Simulation summary

ordered TiS₁.₂₅Te₀.₇₅ (P3m1, no. 156), uniaxial strain ∥ [11-20]: +1.2% by r²SCAN+D3(BJ)-ATM → near-Fermi-level density of states (DOS, window half-width ≈ 0.4 eV) 0.470 states/eV per atom, energy relative to the unstrained structure 0.842 meV per atom, axial stress under uniaxial loading (tensile positive) 1.122 GPa
PdPtTe₃Se (Cm, no. 8) by SCAN+rVV10 → near-Fermi-level density of states (DOS, window half-width ≈ 0.4 eV) 0.414 states/eV per atom